Calculated properties

- potassium tribromide (KBr3) (space group P-1): r2SCAN-L (remark: doubtful: it includes the strain energy of another functional's geometry) formation energy -1.1 eV per atom
- Ag5Mg5Sr2 (space group Pmmm): LAK (remark: doubtful: it includes the strain energy of another functional's geometry) formation energy -0.1 eV per atom
- Sn2Ir2Ba (space group Fddd): r2SCAN formation energy -0.5 eV per atom
- Mg2GaIn3O8 (space group R3m): WC (remark: doubtful: it includes the strain energy of another functional's geometry) formation energy -2.0 eV per atom
- AuKSeS (space group I4/m): PBEsol+D3 (remark: doubtful: it includes the strain energy of another functional's geometry) formation energy -0.6 eV per atom
- Cd3Mg2Te5 (space group C2): PBEsol formation energy -0.6 eV per atom
- NiCoB2 (space group C2/m): RPA@r2SCAN formation energy -0.2 eV per atom
- InCuAg4 (space group Amm2): PET-MAD-S 1.6 (machine-learned potential) formation energy 0.1 eV per atom
- Hf4C2AsSe (space group P-6m2): HSE06 (remark: doubtful: it includes the strain energy of another functional's geometry) formation energy -1.2 eV per atom
- MnFe2Co3 (space group Cmmm): SOGGA (remark: doubtful: it includes the strain energy of another functional's geometry) formation energy 0.1 eV per atom
- marrite (PbAgAsS3): HSE06 formation energy -0.3 eV per atom
- V2MgCa2O8 (space group R-3m): PBEsol formation energy -2.7 eV per atom